Calculated properties

Crystal; Space group; Theory; Result
HgGa2Se2; #166; r²SCAN+rVV10; "avg. Bader charge (Hg) 0.01 e; avg. Bader charge (Ga) 0.73 e; avg. Bader charge (Se) -0.73 e"
PdAl2Cl8; #14; r²SCAN+rVV10; "d_NN(Al–Cl) 2.09 Å; d_NN(Pd–Cl) 2.32 Å"
CoB4O7; Cmcm; r²SCAN+U; "logarithmic volume derivative of the magnetic moment 0.01; modulus of hydrostatic compression 232 GPa"
Ba2Ni9B6; #167; r2SCAN meta-GGA; product of resistivity and electron mean free path along the least favourable axis 28.5 ×10⁻¹⁶ Ω m²